Calculated properties

4H-SiC(0001), with one OH on each top Si atom, reaction O-H* + Ru(PhEt)(Et-chd) → O-Ru(PhEt)(Et-chd·H)* (Ru(PhEt)(Et-chd) = (1-ethyl-1,4-cyclohexadiene)(ethylbenzene)ruthenium), 0.98 nm² cell, gas at 10 Pa by transition-state theory on r²SCAN+rVV10 (remark: this method missed its lab check on sticking probabilities; a lower path may exist; crowded by its periodic images; on the hexagonally stacked one of this polytype's two terraces; the product can fall back, so it assumes a further step that takes 1 s) → log10 of the net rate per site in s⁻¹, ignoring competing reactions (150 °C) -21.1, log10 of the net rate per site in s⁻¹, ignoring competing reactions (250 °C) -20.0, log10 of the net rate per site in s⁻¹, ignoring competing reactions (350 °C) -19.2, log10 of the net rate per site in s⁻¹, ignoring competing reactions (450 °C) -18.6